Calculated properties

[rev-vdW-DF2] CH3CH2CH2CH adsorbed on the Al-terminated RuAl(100) surface: net charge of the adsorbed species by Bader analysis = -1.41 e, work function change upon adsorption at one adsorbate per 1.07 nm² = 0.35 eV, maximum harmonic vibrational wavenumber of the adsorbate = 3001 1/cm
[r2SCAN+rVV10] clean molybdenum (110) surface, reaction Ru(tmm)(CO)3 → C7H5O3Ru* + H* (by C-H scission; Ru(tmm)(CO)3 = tricarbonyl(trimethylenemethane)ruthenium) at a full inhibitor layer of acetylacetone (enol) (bound by Hacac → C5H7O2* + ½ H2; 3.3 per nm²), less one molecule per cell,, surface cell area 1.54 nm²: transition-state Bader charge of the reacting C atom = -0.53 e, transition-state Bader charge of the reacting H atom = -0.11 e